a free-standing (010) film of 3 cation layers cut from brookite (Pbca) TiO2, indexed on a 9.2 × 5.4 × 5.1 Å cell, bare by r²SCAN+rVV10 (remark: not checked against measurements) → effective co-ordination number of cation layer 1, counting inwards from each face and averaging the two 4.4, effective co-ordination number of cation layer 2, counting inwards from each face and averaging the two 5.4
vacuum-separated HfO$_{2}$ (101) slab containing 8 cation planes and constructed from the non-centrosymmetric orthorhombic structure (space group Pca2_1), polar c axis, 3 O adsorbed as peroxide per 36 Å² cell on each surface by r²SCAN+rVV10 (remark: not checked against measurements; it may have no barrier to the lower form; only metastable) → ECoN in cation layer 1 (numbered from the positive face of the polarization) 6.8, ECoN in cation layer 2 (numbered from the positive face of the polarization) 6.5, ECoN in cation layer 3 (numbered from the positive face of the polarization) 6.4, ECoN in cation layer 4 (numbered from the positive face of the polarization) 6.5, ECoN in cation layer 5 (numbered from the positive face of the polarization) 6.4, ECoN in cation layer 6 (numbered from the positive face of the polarization) 6.6
a free-standing (0001) film of 6 cation layers cut from α (corundum, R-3c) Ga2O3, indexed on a 5.0 × 5.0 × 13.4 Å cell, with 2 H2O taken up on each face per 22 Å² cell by r²SCAN+rVV10 (remark: not checked against measurements) → effective co-ordination number of cation layer 1, counting inwards from each face and averaging the two 4.8, effective co-ordination number of cation layer 2, counting inwards from each face and averaging the two 5.7, effective co-ordination number of cation layer 3, counting inwards from each face and averaging the two 5.7
unsupported 8-cation-layer Hf$_{0.5}$Zr$_{0.5}$O$_{2}$ (-111) slab cleaved from the monoclinic P21/c phase, Hf and Zr occupying alternate planes, relaxed in-plane cell vectors, as-cleaved areas used, adsorbate-free by r²SCAN+rVV10 (remark: not checked against measurements) → effective coordination number CN_eff for cation plane 1, starting from the termination with the higher vacuum level 5.8, effective coordination number CN_eff for cation plane 2, starting from the termination with the higher vacuum level 6.8, effective coordination number CN_eff for cation plane 3, starting from the termination with the higher vacuum level 6.8, effective coordination number CN_eff for cation plane 4, starting from the termination with the higher vacuum level 6.8, effective coordination number CN_eff for cation plane 5, starting from the termination with the higher vacuum level 6.8, effective coordination number CN_eff for cation plane 6, starting from the termination with the higher vacuum level 6.8
a free-standing (110) film of 8 cation layers cut from polar orthorhombic (Pca21) ZrO2, polar axis c, with 2 × (O replaced by 2 F) on each face per 37 Å² cell by r²SCAN+rVV10 (remark: not checked against measurements) → effective co-ordination number of cation layer 1, counting inwards from each face and averaging the two 5.5, effective co-ordination number of cation layer 2, counting inwards from each face and averaging the two 6.45, effective co-ordination number of cation layer 3, counting inwards from each face and averaging the two 6.5, effective co-ordination number of cation layer 4, counting inwards from each face and averaging the two 6.6
substrate-free cubic CeO$_{2}$ film (Fm-3m fluorite phase, (110) orientation, 3 cation layers), adsorbate-free by r²SCAN+rVV10 (remark: not checked against measurements) → effective co-ordination number of cation layer 1, counting inwards from each face and averaging the two 6.0, effective co-ordination number of cation layer 2, counting inwards from each face and averaging the two 8.0
a free-standing (11-20) film of 10 cation layers cut from wurtzite (P63mc) GaN, with 3 HF taken up on each face per 29 Å² cell by r²SCAN+rVV10 (remark: not checked against measurements; some molecules are loosely bound and turn easily; sensitive to the arrangement of H) → effective coordination number CN_eff for cation plane 1, starting from the termination with the higher vacuum level 4.0, effective coordination number CN_eff for cation plane 2, starting from the termination with the higher vacuum level 4.0, effective coordination number CN_eff for cation plane 3, starting from the termination with the higher vacuum level 4.0, effective coordination number CN_eff for cation plane 4, starting from the termination with the higher vacuum level 4.0, effective coordination number CN_eff for cation plane 5, starting from the termination with the higher vacuum level 4.0, effective coordination number CN_eff for cation plane 6, starting from the termination with the higher vacuum level 4.0
a free-standing (10-10) film of 6 cation layers cut from wurtzite (P63mc) ZnO, 2×1 cell, with 3 HF taken up on each face per 34 Å² cell by r²SCAN+rVV10 (remark: not checked against measurements) → effective co-ordination number of cation layer 1, counting inwards from each face and averaging the two 4.4, effective co-ordination number of cation layer 2, counting inwards from each face and averaging the two 4.0, effective co-ordination number of cation layer 3, counting inwards from each face and averaging the two 4.0
a free-standing (01-12) film of 8 cation layers cut from α (corundum, R-3c) Al2O3, indexed on a 4.8 × 4.8 × 13.0 Å cell, with 1 H2O taken up on each face per 24 Å² cell by r²SCAN+rVV10 (remark: not checked against measurements) → effective co-ordination number of cation layer 1, counting inwards from each face and averaging the two 5.1, effective co-ordination number of cation layer 2, counting inwards from each face and averaging the two 5.8, effective co-ordination number of cation layer 3, counting inwards from each face and averaging the two 5.8, effective co-ordination number of cation layer 4, counting inwards from each face and averaging the two 5.8